| Crystal | Theory | abs(E$_{node}$ − E$_{F}$) for the nearest Weyl or Dirac node (HSE06) [eV] | HSE06 separation of the Weyl nodes closest to the Fermi level [Å⁻¹] | Minimum HSE06 gap on a sphere enclosing the nearest Weyl or Dirac point [eV] | log10 of the conduction electron concentration in cm⁻³ at 300 K (HSE06) |
|---|---|---|---|---|---|
| pilsenite (Bi$_{4}$Te$_{3}$) | HSE06 with spin-orbit coupling | 0.05 | 0.00 | 0.087 | 19.1 |